Computed values

* YHfGe (space group No. 129), Ti_Hf, 1 of 8 replaced: DFT (r2SCAN) a-axis length 4.158 angstrom, unit-cell parameter c 7.839 angstrom, average bond length at the dopant site (8 nearest neighbors) 2.885 angstrom, per-atom volume change ΔV/V0 -1.008 %
* Sn2Si4C5Ge (space group P2): DFT (r2SCAN) a-axis length 4.772 angstrom, lattice parameter b 4.776 angstrom, unit-cell parameter c 7.433 angstrom